[r2SCAN+D3(BJ)] Hf4Ni4Bi3Sb (space group Fmm2) (remark: doubtful: the cell and its end members may not have kept one structure): E_mix (ref. HfNiBi and HfNiSb, both Pmma) = -1.619 meV per atom
[HSE06+D3(BJ)] orthorhombic Hf4Ni4BiSb3 (space group Fmm2, orthorhombic) (remark: doubtful: it includes the strain energy of another functional's geometry): E_mix (ref. HfNiBi and HfNiSb, both Pmma) = -1.063 meV per atom